First-principles data

[DFT-r2SCAN] PtIn2 (Fm-3m): theoretical density = 10.74 g/cc, E_hull (compound itself excluded from the hull) = -50 meV/atom, cohesion energy = 4.10 eV per atom, total density of states (TDOS) at EF = 0.37 per eV per atom; vs measured: density 10.94 g/cm³ (damiaoite, given as specific gravity)
[DFT-r2SCAN] monoclinic Li₂CaPN₃ (C2/c): theoretical density = 2.80 g/cc, cohesion energy = 4.24 eV per atom
[r2SCAN+D4] triclinic Li₄Pt(C₆H₄O₂N)(C₆H₄O₃N)₃·4H₂O (P1): theoretical density = 2.02 g/cc
[DFT-r2SCAN] cubic ScIn (Pm3̄m): theoretical density = 5.95 g/cc, E_hull (compound itself excluded from the hull) = 49 meV/atom, cohesion energy = 3.71 eV per atom, total density of states (TDOS) at EF = 0.55 per eV per atom
[DFT-r2SCAN] FeAl (R-3m): theoretical density = 5.23 g/cc, E_hull (compound itself excluded from the hull) = 11 meV/atom, cohesion energy = 4.36 eV per atom, total density of states (TDOS) at EF = 0.57 per eV per atom; vs measured: FeAl (Pm-3m): density 5.56 g/cm³
[DFT-r2SCAN] hexagonal Mg₃Ag (P6₃/mmc): theoretical density = 3.79 g/cc, E_hull (compound itself excluded from the hull) = 20 meV/atom, cohesion energy = 2.11 eV per atom, total density of states (TDOS) at EF = 0.29 per eV per atom
[DFT-r2SCAN] rutile SnO2 (P42/mnm): theoretical density = 6.90 g/cc, E_hull (compound itself excluded from the hull) = -514 meV/atom, cohesion energy = 4.85 eV per atom; vs measured: density 6.9 g/cm³ (cassiterite, specific gravity), cohesive energy 4.76 eV per atom (heats of formation)
[DFT-r2SCAN] rhombohedral Mg₁₉Al₆O₂₈ (R3̄m), no spin: theoretical density = 3.60 g/cc, cohesion energy = 5.56 eV per atom